Compound; Symmetry; Case; Method; Result
cubic TiPbO3; Pm-3m; optimized from Pm-3m input geometry; GW (G₀W₀@PBE); calculated minimum direct band gap 2.837 eV
YScSi2O7; C2; at the lattice parameters of ScInSi2O7; r2SCAN meta-GGA; lowest q = 0 optical phonon frequency ν_opt (minus sign if imaginary) 122.1 cm⁻¹